DFT results

| Formula | Space group | Case | Functional | Remark | Result |
|---|---|---|---|---|---|
| amorphous O60Sr20Ti20 | - | interstitial Ag (Ag(i)), mean over sites | HSE06 | this method missed its lab check; a learned potential made the glass; only 3 of 6 sites gave a value | +3 → +2 charge transition level above the valence band top, atoms fixed in the relaxed structure of charge state +3 2.20 eV; +3 → +2 charge transition level below the conduction band bottom, atoms fixed in the relaxed structure of charge state +3 2.67 eV |
| BaGaGeH | P3m1 | at 600 K | r2SCAN | - | anharmonic phonon linewidth as a percentage of phonon frequency (weighted by heat capacity) 3.5 |
| MnRu2Ir5 | No. 139 | - | r²SCAN with spin–orbit coupling | - | m_orb(Ru) for M ∥ c -0.006 μ_B |
| Fe2Ni2Pd2Pt | No. 12 | - | r2SCAN | - | electric field gradient V_zz at Pt 5.63 ×10²¹ V/m²; EFG asymmetry parameter η at the Pt site 0.73 |
| ScAu2In | No. 123 | Mössbauer hyperfine parameters of 197Au | r2SCAN | - | gold quadrupole splitting Δ -0.77 mm/s; electric field gradient V_zz at Au -7.28 ×10²¹ V/m²; EFG asymmetry parameter η at the Au site 0.00 |
| Ti4NbIr | No. 12 | - | r2SCAN | - | electric field gradient V_zz at Ir 6.24 ×10²¹ V/m²; EFG asymmetry parameter η at the Ir site 0.91 |
| PdPtAuZn | No. 99 | Mössbauer hyperfine parameters of 197Au | r2SCAN | - | gold quadrupole splitting Δ -0.11 mm/s; electric field gradient V_zz at Au -1.06 ×10²¹ V/m²; EFG asymmetry parameter η at the Au site 0.00 |
| Hf2CoIr2CuGa2 | No. 115 | - | r2SCAN | - | electric field gradient V_zz at Hf -2.60 ×10²¹ V/m²; highest-frequency Hf NQR line 41.0 MHz |